aqueous conversion of [ZrF3(H2O)5]⁺ (distorted square antiprismatic, singlet) to [ZrF3(H2O)4]⁺ (capped trigonal prismatic, singlet), balancing H2O in the liquid state by ωB97M-V/SMD//B3LYP-D4 with no outer waters (remark: not checked against measurements) -> standard free energy change ΔG° at 25 °C -7.9 kJ/mol